Computed values

LDA gives Zr<sub>2</sub>BiSb (zirconium bismuth antimonide) (space group #160) (-2.25% uniaxial strain along [0001]) an electronic DOS in a window of about ±0.2 eV centered on the Fermi energy of 0.317 states/eV per atom and a Fermi-surface average of v<sub>F</sub> of 2.977 10⁵ m/s.

AM05 predicts that TaNi<sub>5</sub> intermetallic (space group #65) (-2.25% biaxial strain in the (001) plane) has an electronic DOS in a window of about ±0.2 eV centered on the Fermi energy of 0.786 states/eV per atom.